the second intermediate in the aqueous cleavage of the Si-Si bond of SiH(OH)-SiH2 in the ring SiH(OH)(SiH2)5 (a cluster model of amorphous silicon) by F⁻, 3 further explicit waters, etchant at 1 mol/L, associative path; at this point: with the bond broken and a new group on the center
functional: B3LYP-D4/C-PCM
Si(central)–Si(leaving) bond length: 4.123 angstrom
new-bond length d(Si–F): 1.637 angstrom
entering group–reaction centre–leaving group bond angle: 103 °